Within ωB97M-V//ωB97X-D3(BJ), gaseous MoBr4 (name: molybdenum tetrabromide) is found to have a Mo 4d share of the orbital emptied by vertical ionization of 58 %, a Br 4p share of the orbital emptied by vertical ionization of 40 % and a root-mean-square radius of the orbital emptied by vertical ionization of 1.9 Å.